{"formula": "Cr3GeN", "sg": "P-421m", "case": "(110)-oriented surface, terminated by Cr over Cr2N2", "xc": "r2SCAN", "work function [eV]": 3.86}